First-principles data

| Compound | Space group | Case | Theory | Remark | Result |
|---|---|---|---|---|---|
| HfMnAu4 | P4/mmm | - | r2SCAN+SOC | - | local orbital moment on Mn for spin quantisation along the c axis 0.008 μ_B; orbital magnetic moment of hafnium with spins along the a axis -0.017 μ_B; orbital magnetic moment of manganese with spins along the a axis 0.006 μ_B |
| Mg3Au2Zn2 | Cmmm | - | DFT (r2SCAN) | - | Au-site V_zz -12.2 ×10²¹ V/m²; Au quadrupolar asymmetry parameter η_Q 0.17; modulus of the gold nuclear quadrupole coupling e²Qq/h 161 MHz; highest ν_NQR(Au) 80.8 MHz |
| silver permanganate | #14 | - | r2SCAN+SOC | The undoped crystal's own electrons and holes change the coefficient by 10 μV/K or more up to 10¹⁸ per cm³ at 600 K and up to 10²⁰ at 900 K, and the second set's often at heavier doping and lower temperature too. Those values hang on the gap, and on giving electrons and holes the same relaxation time. r2SCAN usually makes a gap too narrow. HSE06 gives these bands a gap of 1.41 eV | thermopower S (undoped, T = 300 K) 290 uV/K |
| gold(II) sulfate | #2 | 300 K | r2SCAN+rVV10 | - | median heat-carrier speed in the least thermally conductive direction 0.84 km/s; median lifetime of phonons carrying heat along the worst-conducting direction 9.6 ps |
| Sc2FeAuC | P4/mmm | 197Au Mössbauer spectrum | DFT (r2SCAN) | - | Mössbauer quadrupole splitting of gold 0.50 mm/s; Au-site V_zz 4.75 ×10²¹ V/m²; Au quadrupolar asymmetry parameter η_Q 0.00 |
| I-42d MgGeAs2(001) on F-43m InAs(100) | - | - | hybrid DFT (HSE06) | not checked against measurements | valence band discontinuity ΔE_v (positive if higher in MgGeAs2) -0.24 eV |
| Hg2GeSiAs4 | I-4 | holes | HSE06+SOC | - | highest power factor normalised by the relaxation time at 300 K 6.5 ×10¹⁰ W/(m K² s); highest power factor normalised by the relaxation time at 600 K 23 ×10¹⁰ W/(m K² s); highest power factor normalised by the relaxation time at 900 K 44 ×10¹⁰ W/(m K² s) |
| Ti3CrIr2 | #123 | 193Ir Mössbauer spectrum | DFT (r2SCAN) | - | Mössbauer quadrupole splitting of iridium -1.99 mm/s; Ir-site V_zz -12.9 ×10²¹ V/m²; Ir quadrupolar asymmetry parameter η_Q 0.00 |
| Sb2SeS2 | #12 | - | HSE06+SOC | - | Seebeck coefficient at zero doping and 600 K with 1/τ(E) ∝ DOS(E) -388 uV/K |
| V2SeS3 | #12 | - | r2SCAN+SOC | - | magnetocrystalline anisotropy K 0.18 MJ/m³; magnetic anisotropy energy (MAE) 0.065 meV per magnetic atom; anisotropy field 2.2 T; dimensionless magnetic hardness (κ) 2.26; theoretical maximum energy product 9 kJ/m³ |
| La2MnIr3Sb4 | P-4m2 | - | r2SCAN+SOC | - | magnetocrystalline anisotropy K -0.13 MJ/m³; magnetic anisotropy energy (MAE) -0.18 meV per magnetic atom |
| Mo2Si4O7(PO4)4 | #2 | 300 K | r2SCAN+U | - | upper cut-off frequency enclosing 90% of the integrated spectral thermal conductivity κ(ω) 352 cm^-1 |
| Cs4AgAuSb2 | #12 | 197Au Mössbauer spectrum | r2SCAN+rVV10 | - | Mössbauer quadrupole splitting of gold -5.27 mm/s; Au-site V_zz -49.6 ×10²¹ V/m²; Au quadrupolar asymmetry parameter η_Q 0.08 |
| Ba2BiCu3O6 | P4/mmm | - | DFT (r2SCAN) | - | lowest magnon velocity 10 km/s |
| Ga2TeS2 | #9 | - | r2SCAN+rVV10 | - | u_rms(S) along a at 298 K 0.117 Å; rms displacement of S along the b axis at 298 K 0.121 Å; root-mean-square displacement of sulfur along the c axis at 298 K 0.134 Å |
| Ba2Hf3O8 | C2/m | F on O's site, site 8j at 0.09 0.22 0.89 | r2SCAN with HSE06 band edges | - | N_unpaired (q = -1) 0.00 |
| MgCo6P4 | #187 | - | DFT (r2SCAN) | - | minimum principal-axis bare plasma energy ħω_p,min 2.10 eV; lowest-energy plasmon 21.55 eV; energy width ΔE of the hyperbolic window 0.00 eV |
| CdAlSbTe | #160 | silicon at the aluminum position | DD-RSH-CAM | - | (0/−) charge transition level below the CBM 0.25 eV |
| CrRh3 | #194 | - | DFT (r2SCAN) | With all its spins parallel, the crystal lies 28 meV per spin above this order in r2SCAN, which is far more than in the model. So its spins don't follow the model, and none of these values can be relied on | mean spins by Hirshfeld partitioning (Cr) 2.53 μB |
| K4UO5 | #2 | - | r2SCAN+SOC | The holes are so heavy that they may hop rather than move in bands, which the calculation assumes | thermopower S (undoped, T = 900 K) 1137 uV/K |
| Fr2CuF8 | I4/mmm | - | DFT (r2SCAN) | - | separation of the two highest valence bands in the VBM spin channel 0.49 eV |
| GdBiO2Br2 | #99 | - | r2SCAN+SOC | - | local orbital moment on Gd for spin quantisation along the c axis 0.016 μ_B; Gd orbital moment for magnetization along [110] 0.016 μ_B |
| YZn3N3 | P63/mmc | - | DFT (r2SCAN) | - | Fröhlich coupling constant α for holes 1.12; E_b (hole polaron) 75 meV; polaron-renormalised hole mass 1.1 m_e |
| Ca3Au2Ga9 | #71 | - | DFT (r2SCAN) | - | Au-site V_zz -7.02 ×10²¹ V/m²; Au quadrupolar asymmetry parameter η_Q 0.46; modulus of the gold nuclear quadrupole coupling e²Qq/h 92.8 MHz; highest ν_NQR(Au) 48.0 MHz |